DFT results

Within rev-vdW-DF2//r2SCAN+rVV10, the reaction AlI3* → Al vacancy + AlI3(g) at a top Al atom (originally bonded to 5 F) on amorphous AlF3 (1.39 nm² surface cell) (remark: not checked against measurements; a state may be metastable; one site of one small amorphous model) is found to have an E_des of the etch product of 2.18 eV.
The reaction Al(OCH3)3* → Al vacancy + Al(OCH3)3(g) at a top Al atom (originally bonded to 3 F and 3 O) on α-Al2O3(0001) slab with a fluorinated surface holding 10.2 F per nm² (rebuilt surface structure, A_cell = 1.37 nm²) was studied in r2SCAN+rVV10 (remark: not checked against measurements; the starting site has a lower form; the surface has many rebuilt forms, and lower ones may exist), where its E_des of the etch product equals 6.89 eV.
Within RPBE//r2SCAN+rVV10, the reaction HfCl4* → Hf vacancy + HfCl4(g) at a top Hf atom (originally bonded to 5 F and 1 O) on amorphous HfO2 with 6.7 F per nm² (1.19 nm² cell) (remark: not checked against measurements; a state may be metastable; one patch of a glass that a learned potential made; the surface is metastable, as it has a lower form) is found to have an E_des of the etch product of 1.02 eV.